Calculated properties

We ran r2SCAN+rVV10//rev-vdW-DF2 on an adlayer of EtCp on Al-terminated Ni2Al3(10-11) (1.21 nm² cell) (remark: not checked against measurements) and found that its mean formation energy per adsorbate (0.8 per nm², against CH4(g) and H2(g)) is 6.18 eV, its mean formation energy per adsorbate (1.7 per nm², against CH4(g) and H2(g)) is 6.33 eV, its mean formation energy per adsorbate (2.5 per nm², against CH4(g) and H2(g)) is 6.43 eV, its mean formation energy per adsorbate (3.3 per nm², against CH4(g) and H2(g)) is 6.81 eV and its mean formation energy per adsorbate (4.1 per nm², against CH4(g) and H2(g)) is 7.10 eV.